First-principles data

When a substitutional boron impurity at the antimony site (B_Sb) in zinc-blende AlSb (in the q = -2 charge state) is calculated with r²SCAN, the distance from B to Al (the 4 nearest Al) is 2.12 Å and the stretching force constant between B and Al (the 4 nearest Al) is 6.9 eV/Å².